Calculated properties

r2SCAN+rVV10 predicts that CoHfS3 (space group Pnma) has an atomic volume of 20 A^3/atom.
r²SCAN gives Sc3GeSe2 (space group Immm, orthorhombic) an atomic volume of 21 A^3/atom.
r²SCAN predicts that Y2Ti3B2 (space group P2/c, monoclinic) has an atomic volume of 19 A^3/atom.
r²SCAN predicts that BaIrTe3 (space group Pnma) has an atomic volume of 31 A^3/atom.
r²SCAN gives ZrGe3 (space group Pmma) an atomic volume of 19 A^3/atom.
r2SCAN+U predicts that AgMoO(PO4) (space group C2/c) has an atomic volume of 12 A^3/atom.
r2SCAN+U gives Cs2Ni2Mo3O12 (space group P213, cubic) an atomic volume of 16 A^3/atom.
r²SCAN predicts that CaHf5Pd (space group P21/m) has an atomic volume of 23 A^3/atom.
r2SCAN+rVV10 predicts that BiMoSbSe5 (space group P1, triclinic) has an atomic volume of 26 A^3/atom.
r²SCAN gives Tm3ScS6 (space group C2/m, monoclinic) an atomic volume of 23 A^3/atom.
r²SCAN predicts that W2ReOs2C (space group P-6m2, hexagonal) has an atomic volume of 13 A^3/atom.
r²SCAN gives W2Re3Os4B (space group P63/mmc) (no spin) an atomic volume of 14 A^3/atom.
r²SCAN gives SrW5Si3 (space group Pmma, orthorhombic) an atomic volume of 18 A^3/atom.
r²SCAN predicts that Sc2In2N3 (space group P-4m2, tetragonal) has an atomic volume of 15 A^3/atom.
r²SCAN gives ScTiN2 (space group P4/mmm, tetragonal) an atomic volume of 10 A^3/atom.
HSE gives Lu2RuO6 (space group P-1, triclinic) an atomic volume of 12 A^3/atom.